DFT results

| compound | symmetry | functional | bulk modulus [GPa] | experiment |
|---|---|---|---|---|
| K2HfTe2Br | P-3m1 | r2SCAN+rVV10 | 31 | - |
| LuHfN2 | I41/amd | DFT (PBEsol) | 238 | - |
| NaLiB2C2 | P-6m2 | r2SCAN meta-GGA | 150 | - |
| TiTa3 | C2/m | r2SCAN meta-GGA | 173 | - |
| Li2BeSnTe4 | Pm | r2SCAN+rVV10 | 29 | - |
| BaCo2MnO6 | R-3 | r2SCAN+U | 120 | - |
| alpha-tin(II) telluride | - | r2SCAN+rVV10 | 37 | SnTe (rock-salt, Fm-3m): bulk modulus 42 GPa |
| Hf3BeB5 | P-62m | DFT (PBEsol) | 236 | - |
| ScZrN | P-6m2 | r2SCAN meta-GGA | 124 | - |
| CdBe4Te5 | P-4m2 | r2SCAN+rVV10 | 56 | - |
| BeAl2O4 (beryllium aluminate) | Fd-3m | r2SCAN meta-GGA | 226 | BeAl2O4 (chrysoberyl, Pnma): bulk modulus 240 GPa (single crystal, 298 K, adiabatic) |
| NaHgCdInTe4 | I-4 | r2SCAN meta-GGA | 32 | - |